First-principles data

| crystal | case | functional | remark | result |
|---|---|---|---|---|
| decomposition of surface-bound Ir(CH2CHCH2)(CO)3 to surface-bound Ir(CH2CHCH)(CO)3 and H on Ir(111) with 7.4 coadsorbed O atoms per nm² | A = 1.61 nm² | optB88-vdW//rev-vdW-DF2 | the same calculation in rev-vdW-DF2 missed its lab check on clean surfaces' barriers; the barrier may be far too high, as the path may not begin at the reactant's lowest pose | saddle-point energy with respect to the gaseous reactant -1.01 eV |
| conversion of adsorbed (CH3)3CNH2 to adsorbed CH3C(CH2)(CH3)NH2 plus adsorbed hydrogen on Ru(0001) covered beforehand by 1.3 DMBD per nm² | 1.59 nm² cell, dmbd: 2,3-dimethylbutadiene | RPBE//rev-vdW-DF2 | any barrier to entering the layer is left out | saddle-point energy with respect to the gaseous reactant 0.81 eV |
| the reaction SiBr3N(CH3)2* → N(CH3)2* + SiBr3* on Mo/Si-terminated tetragonal MoSi2(110) | - | r2SCAN+rVV10//rev-vdW-DF2 | the same calculation in rev-vdW-DF2 missed its lab check; only an estimate, as no saddle converged | saddle-point energy with respect to the gaseous reactant -0.96 eV |
| reaction SiH3N(CH3)2* → N(CH3)2* + SiH3* on Co/Si-terminated CoSi(100) precovered with 1.9 (Cp) per nm² | A = 1.56 nm² | r2SCAN+rVV10//rev-vdW-DF2 | the same calculation in rev-vdW-DF2 missed its lab check on clean surfaces' barriers; the slab's lower magnetic state isn't used | saddle-point energy with respect to the gaseous reactant -0.97 eV |
| reaction MoH2Cp2* → MoHCp2* + H* on Mo(111) | - | optB88-vdW//rev-vdW-DF2 | the same calculation in rev-vdW-DF2 missed its lab check; it probably has a faster way to split | saddle-point energy with respect to the gaseous reactant -5.00 eV |
| reaction Rh(EtCp)(cod)* → Rh(cyclo[CH2CH2CHCHCH2CHCHCH])(EtCp)* + H* on Rh(211) precovered with 7.9 NH per nm² | 1.78 nm² cell, cod: 1,5-cyclooctadiene | RPBE//rev-vdW-DF2 | any barrier to entering the layer is left out | saddle-point energy with respect to the gaseous reactant 2.06 eV |
| step RuCl2(CO)3* → RuCl(CO)3* + Cl* on Cl-precovered CsCl-type RuSi(110) (Ru/Si termination, 5.1 Cl nm⁻²) | A = 0.97 nm² | r2SCAN+rVV10//rev-vdW-DF2 | the same calculation in rev-vdW-DF2 missed its lab check on clean surfaces' barriers; the surface itself rearranges; the layer rearranges into a higher form than its reference, and a lower one may exist | saddle-point energy with respect to the gaseous reactant -1.87 eV; ΔEa,app (covered − clean), with gas-phase reference states 1.23 eV |
| Co(CH2CHCH2)(CO)3(a) → Co(CO)3(a) + CH2CHCH2(a) on Si-terminated CoSi2(111) with 2.7 adsorbed N(CH3)2 per nm² | A = 1.49 nm² | RPBE//rev-vdW-DF2 | the path may rise further; a lower path may have been missed; only an estimate, as no saddle converged | saddle-point energy with respect to the gaseous reactant 1.94 eV |
| surface reaction HF(a) → F(a) + H(a) over Si-terminated NbSi2(10-12) precovered by F at 16.3 per nm² | A = 1.53 nm² | rev-vdW-DF2 | this method missed its lab check on clean surfaces' barriers; the layer has a lower arrangement that the search missed; the barrier may be too high, as the path starts above the reactants' lowest state; the surface itself rearranges; the layer rearranges into a higher form than its reference, and a lower one may exist; may include a further rebuilding of the surface | saddle-point energy with respect to the gaseous reactant 0.95 eV; ΔEa,app (covered − clean), with gas-phase reference states 1.01 eV |
| Si2Cl6* dissociating to SiCl2SiCl3* + Cl* on Ni/Si-terminated NiSi(111) at 0.6 iPr-dad/nm² | 1.54 nm² cell, iPr-dad: 1,4-diisopropyl-1,4-diazabutadiene | RPBE//rev-vdW-DF2 | - | saddle-point energy with respect to the gaseous reactant 1.47 eV |
| the reaction Cu(P(CH3)3)(Cp)* → Cu(P(CH3)3)* + (Cp)* on Al-terminated θ-CuAl2(001) precovered with 2.7 CH3CH(CH2)CH3 per nm² | 1.83 nm² cell | r2SCAN+rVV10//rev-vdW-DF2 | the same calculation in rev-vdW-DF2 missed its lab check on clean surfaces' barriers; the saddle has no imaginary mode on a rigid slab; the surface itself rearranges; the layer rearranges into a higher form than its reference, and a lower one may exist; the search may have missed a lower arrangement of the layer | saddle-point energy with respect to the gaseous reactant -1.94 eV; ΔEa,app (covered − clean), with gas-phase reference states -0.21 eV |
| reaction SiH3Cl* → SiH2Cl* + H* on Si-terminated PtSi(011) (axes b < a < c) precovered with 4.4 PF3 per nm² | A = 1.58 nm² | RPBE//rev-vdW-DF2 | the layer has a lower arrangement that the search missed; counts from the reactant's rearranged layer; the search may have missed a lower arrangement of the layer; any barrier to entering the layer is left out | saddle-point energy with respect to the gaseous reactant 0.55 eV |